First-principles data

According to LDA, Sr₃Ga₂O₅Cl₂ (space group No. 139) (lattice parameters set to Ca₃Ga₂O₅Cl₂ values) has a hole mass (harmonic mean over directions) of 1.454 m_e.
According to PBE, YLuO3 (space group R-3c) has a lowest optical phonon at the zone centre (negative if imaginary) of -187.6 cm⁻¹.
According to PBE+U, YMnTeO₆ (space group No. 15) has a largest spin moment on one atom of 3.850 μB.
At the PBE0 level, cubic potassium germanium iodide shows a calculated band gap of 1.30 eV.
At the AM05 level, Mg₂SnSiO₆ (space group No. 9) (remark: doubtful) shows a hole mass (harmonic mean over directions) of 3.284 m_e.
According to LDA, SrNi2Ge2 (space group I4/mmm) (+3% uniaxial strain along [001]) has a density of states within about 0.2 eV of the Fermi level of 0.645 states/eV per atom, an energy relative to the unstrained cell of 3.018 meV/atom and a uniaxial stress, positive in tension of 1.913 GPa.
At the AM05 level, Pd₃Ni₅ intermetallic (space group No. 6) (+1.2% (001) biaxial strain) shows a density of states within about 0.2 eV of the Fermi level of 2.001 states/eV per atom, a spin polarisation near the Fermi level of -80.58 % and a largest spin moment on one atom of 0.762 μB.
According to LDA, the mercury zinc sulfide HgZn₃S₄ (space group No. 156) ((0001) plane strained biaxially by +1.5%, remaining dimensions unchanged) has a hole mass (harmonic mean over directions) of 0.341 m_e.